Simulation summary

According to r²SCAN+rVV10, wurtzite Al0.67Sc0.33N with Zn on 4.17% of the cation sites and O on 4.17% of the anion sites (stress-free, one quasi-random Al30Sc16Zn2N46O2 cell, uniform polarization reversal through the layered hexagonal structure) has a spontaneous polarization Ps (half the switched charge along c) of 105.2 μC/cm2, an average anion displacement relative to the cations of 1.015 angstrom and an average dynamical charge per anion along the switching path of -2.98 e.
According to HSE06 ΔSCF on r²SCAN+rVV10 geometries, a Ti atom (bonded to 4 O, and to 2 O of the surface) of intact adsorbed Ti(OMe)4 on amorphous HfO2 bearing 6.7 OH groups per square nanometer (coverage 0.84 per nm²) (remark: not checked against measurements; one small patch, and a learned potential made the glass; a bond of the surface opens; less sure, as electrons probably drifted into a level that the hole pulls down; less sure for a transition metal in a compound) has a core-level Ti 2p3/2 binding-energy shift (relative to Ti bonded to 4 O in gaseous Ti(OMe)4) of -0.18 eV.